Compound & Case & Functional & Remark & HOMO level of the slab's upper half relative to vacuum [eV] & E_CBM − E_vac for the slab's top half [eV] \\
\hline
initially bare Si(111), with adatoms and rest atoms (2×2), after adsorbing 3.9 HF per nm² & 1.53 nm² cell & HSE06//r2SCAN+rVV10 & a rebuilt layer, which a real surface needn't reach; r2SCAN+rVV10 missed its lab check on level shifts & -5.95 & -4.32 \\